DFT results

Q: What does r2SCAN+D3(BJ) give for pyrochlore indium germanate?
A: The formation energy is -1.89 eV/atom.

Task: estimate the SCAN result for ZnCo2V (P4/mmm) (remark: doubtful: it includes the strain energy of another functional's geometry).
Answer: formation energy -0.09 eV/atom

Task: estimate the vdW-DF-C09 result for Ag2YMgSi2 (P-3m1) (remark: doubtful: it includes the strain energy of another functional's geometry).
Answer: formation energy -0.38 eV/atom

Task: estimate the optB86b-vdW result for MgSbAs (I212121).
Answer: formation energy -0.26 eV/atom

Q: What does PBEsol give for HfSnGe2O7 (C2)?
A: The formation energy is -2.10 eV/atom.

Task: estimate the PBEsol+D3(BJ) result for BIn3N3P (Amm2) (remark: doubtful: it includes the strain energy of another functional's geometry).
Answer: formation energy -0.10 eV/atom

Task: estimate the SOGGA11 result for β-HfBaP2O8.
Answer: formation energy -2.72 eV/atom

Q: What does vdW-DF2 give for Ru4C2SSe (P-6m2)?
A: The formation energy is 0.33 eV/atom.

Q: What does LDA give for AlGaNP (P3m1)?
A: The formation energy is -0.60 eV/atom.

Q: What does HSE06 give for MnCa2O3 (P-3m1)?
A: The formation energy is -2.60 eV/atom.

Task: estimate the HSE06 result for AlGa4N4P (R3m).
Answer: formation energy -0.49 eV/atom

Q: What does MACE-MPA-0+D3(BJ) (machine-learned potential) give for Y2O2IBr (C2/m)?
A: The formation energy is -3.09 eV/atom.

Task: estimate the PET-OMAD-S (machine-learned potential) result for Zn2Cd2Se3Te (Cm).
Answer: formation energy -0.55 eV/atom

Task: estimate the r2SCAN result for Sn2Cu4S2TeSe3 (P1).
Answer: formation energy -0.31 eV/atom

Task: estimate the PET-MAD-S 1.6 (machine-learned potential) result for In3PSb2 (I-4m2).
Answer: formation energy -0.24 eV/atom

Task: estimate the vdW-DF3-opt1 result for HfZr2Se3Te3 (P31m).
Answer: formation energy -1.12 eV/atom

Q: What does PET-MAD-S 1.6 (machine-learned potential) give for CdMg2Be3Se6 (C2)?
A: The formation energy is -1.02 eV/atom.

Q: What does HSE06 give for AlCd2NO2 (Cmc21)?
A: The formation energy is -1.29 eV/atom.

Task: estimate the HSE06 result for In2K3Br5 (I4/mmm).
Answer: formation energy -1.46 eV/atom

Q: What does SevenNet-0 (machine-learned potential) give for Pt8Ti (I4/mmm)?
A: The formation energy is -0.43 eV/atom.

Task: estimate the AM05 result for Cu3Ni (Cmmm).
Answer: formation energy 0.02 eV/atom

Q: What does PBEsol give for ScZrY2P2 (Immm)?
A: The formation energy is -1.14 eV/atom.

Task: estimate the AM05 result for MgGeSb2 (I-42d).
Answer: formation energy -0.03 eV/atom

Q: What does BEEF-vdW give for RhCdIn (Imma)?
A: The formation energy is -0.26 eV/atom.

Q: What does BEEF-vdW give for Li3NaCl3Br (Pm-3m)?
A: The formation energy is -1.87 eV/atom.

Task: estimate the PBEsol result for LaCsSTe (R3m).
Answer: formation energy -1.67 eV/atom

Task: estimate the rVV10 result for ReWS4 (P-6m2).
Answer: formation energy -0.62 eV/atom

Q: What does PBEsol give for Zn8S3SeTe4 (P3m1)?
A: The formation energy is -0.52 eV/atom.

Task: estimate the r2SCAN+rVV10 result for SbAsTe3 (C2/m) (remark: doubtful: it includes the strain energy of another functional's geometry).
Answer: formation energy -0.05 eV/atom

Task: estimate the PET-MAD-S 1.6 (machine-learned potential) result for RhLiTe2 (P-3m1).
Answer: formation energy -0.72 eV/atom

Q: What does PBEsol give for BiLaRb2Se4 (P2/m)?
A: The formation energy is -1.28 eV/atom.

Task: estimate the PBEsol result for Be2Si2Bi3Sb (C2).
Answer: formation energy 0.27 eV/atom